First-principles data

Within DFT-r2SCAN, an extra Sr atom in organosilicate glass (SiCOH) with two methyl groups to three Si (charge +1, mean over cells' lowest sites) (remark: this method missed its lab check; the glass is a bond-switching model) is found to have a nearest-neighbor distance of Sr of 2.65 Å.
Within scalar-relativistic r²SCAN, an isolated neutral Ar–Hf atom pair (lowest-lying state found, taken as positive with the positive pole at Hf) is found to have an electric dipole moment at an internuclear distance of 1.3 Å of 0.09 D, an electric dipole moment at an internuclear distance of 1.4 Å of 0.04 D, an electric dipole moment at an internuclear distance of 1.5 Å of -0.22 D, an electric dipole moment at an internuclear distance of 1.6 Å of -1.31 D, an electric dipole moment at an internuclear distance of 1.8 Å of -2.07 D and an electric dipole moment at an internuclear distance of 2 Å of -2.59 D.
Within r²SCAN+rVV10, the reaction OH* + CF3COOH → O2CCF3* + H2O (surface group's replacement) on hydroxylated bixbyite In2O3(111), with 3.4 bridging OH per nm² (1.78 nm² cell) (remark: not checked against measurements; no saddle was found; the product isn't quite the equation's) is found to have an E_act, measured from the start of the reaction coordinate of 0.00 eV and an energetic span δE, max(E_j − E_i) with state j after state i, desorption included of 1.01 eV.
Within a mean-field microkinetic model on r²SCAN+rVV10//rev-vdW-DF2 (worse than guessing on published processes), thermal ALD of NiAl on Al/Ni-terminated NiAl(110) from Ni(Me-amd)2, then Al(N(CH3)2)3, then H2 (doses: 10 Pa for 2 s then 100 Pa for 10 s then 100 Pa for 10 s, with 5 s purges, Me-amd: N,N'-dimethylacetamidinate) (remark: this model missed its lab check; growth from the precursor alone may be false; the precursor already loosens a ligand as it lands; the model has no sink for the precursor's carbon, so any that stays limits growth; self-limited growth, off the film's composition, with solid AlN favoured) is found to have a net Al GPC at 200 °C of 0.00 atoms/nm² and a net Ni GPC at 200 °C of 2.4 atoms/nm².
wurtzite GaN with Zn on 16.7% of the cation sites and Sn on 16.7% of the cation sites (stress-free, one quasi-random Ga32Zn8Sn8N48 cell) was studied in r²SCAN+rVV10 (remark: this method missed its lab check), where its ε_xx^∞ (x ⊥ c) equals 6.24 and its ε_∞ parallel to c equals 6.45.
an SnS-type monolayer of GeS (at +4% strain along the zigzag axis with the other axis held, uniform polarization reversal at fixed lattice, s is the path length over all atoms) was studied in r²SCAN+rVV10 (remark: not checked against measurements), where its ferroelectric displacement of the metal ions along armchair at s = 0.21 Å equals 0.61 Å, its ferroelectric displacement of the metal ions along armchair at s = 0.44 Å equals 0.46 Å, its ferroelectric displacement of the metal ions along armchair at s = 0.72 Å equals 0.26 Å, its ferroelectric displacement of the metal ions along armchair at s = 1.21 Å equals 0.02 Å and its ferroelectric displacement of the metal ions along armchair at s = 1.51 Å equals 0.00 Å.
The band of the in-plane vibration of H bonded to three Co (the 3rd highest in wavenumber of 4 such; one mode per cell) on Co(0001), with a full layer of H in fcc hollows (0.8 nm² cell) was studied in r²SCAN+rVV10 (remark: not checked against measurements), where its infrared intensity per cell for polarization perpendicular to the surface equals 0.0 km/mol.
Within HSE06-D3(BJ)//r²SCAN+rVV10, the reaction MgCl* + F* + HCl(g) → MgCl2* + HF(g) at a top Mg atom (originally bonded to 5 F) on MgF₂ (110) (1.58 nm² surface cell) (remark: not checked against measurements; a state may be metastable) is found to have a reaction energy of the ligand's uptake of 0.16 eV.
Pt replacing Ga in monoclinic ZnGaInO₄ in P2/m (cation-ordered structure, total magnetic moment 1 μB for q = +2 and 0 μB for q = +1) was studied in HISS, where its mass-weighted displacement ΔQ between charge states +2 and +1 equals 2.96 amu^½ Å and its ΔR_max between charge states +2 and +1 equals 0.13 Å.
Within PBEsol on r²SCAN+rVV10 geometries, BaSnO₃ with the perovskite structure (stress-free, space group Pm-3m, pseudocubic axes a ≤ b ≤ c) (remark: not checked against measurements) is found to have an a-axis Born effective charge averaged over the O atoms of -2.40 e, a site-averaged b-axis Born effective charge of oxygen of -2.40 e and a mean Z*_cc(O) of -2.40 e.
electron-impact dissociative attachment of SeI₄ gas forming SeI₃ and I⁻ was studied in B2GP-PLYP-D3(BJ)//ωB97X-D3(BJ) (remark: not checked against measurements), where its thermodynamic energy threshold E_thr at 0 K equals -2.21 eV.
Within r²SCAN-D4/SMD//B3LYP-D4, the aqueous cleavage of the Si-O bond of Si(CH=CH2)(OH)2-OSiH3 (a cluster model of a low-k film or a silane's monolayer) by HF2⁻ (with 3 extra explicit water molecules and 1 M etchant, via an associative route) (remark: this method missed its lab check) is found to have a largest free energy barrier at 25 °C measured from the reactants or any preceding minimum of 41.8 kJ/mol and a log₁₀(k_TST/s⁻¹) per bond (25 °C, [etchant] = 1 M) of 5.5.
Within DFT (LDA), monoclinic P21/c HfO₂ with 6.25% cation-site Dy doping and 1.56% of O sites vacant for charge compensation (0 GPa, Hf₃₀Dy₂O₆₃ quasirandom supercell, single configuration) (remark: not checked against measurements) is found to have a shortest pseudocubic lattice parameter of 5.086 Å, a length of the middle pseudocubic axis of 5.148 Å and a max(a_pc, b_pc, c_pc) of 5.243 Å.
Within r²SCAN+rVV10, single Pd atom on suspended 1H-MoS₂ monolayer with a nearest opposite-face pair of S vacancies at 6% biaxial tension (remark: this method missed its lab check) is found to have a binding energy at the most stable site, relative to the free atom (positive = bound) of 4.89 eV, a saddle-point energy for passing through, measured from the free-atom limit of -4.78 eV, an adsorption energy at the most stable site relative to bulk Pd, negative if more stable than the bulk of -0.45 eV, a saddle-point energy for Pd permeation through the sheet, relative to bulk Pd of -0.34 eV, an energy relative to an adatom on the pristine sheet at its deepest site of -1.89 eV and an E_TS for penetration vs. adatom on the pristine sheet of -1.78 eV.
gaseous Rh(hfac)(C2H4) (name: (ethylene)(hexafluoroacetylacetonato)rhodium) was studied in ωB97X-D3(BJ), where its Hirshfeld charge of the rhodium atom equals 0.35 e, its Hirshfeld charge on the hexafluoroacetylacetonato ligand equals -0.30 e and its total Hirshfeld charge of the C2H4 fragment equals -0.06 e.
Mo_4/SiO₂(101) (α-cristobalite, 4.9 Si-CH₃ nm⁻²) (most stable flat-lying geometry) was studied in r²SCAN+rVV10, where its r_min(Mo-Mo) within the cluster equals 2.26 Å, its nearest-neighbor distance to a surface H atom equals 2.25 Å, its Q_Bader of the cluster equals 0.22 e, its sum of the Hirshfeld spin moments of the cluster atoms equals 0.0 μ_B and its cluster–substrate binding energy excluding the relaxation of the detached cluster (positive = bound) equals 0.74 eV.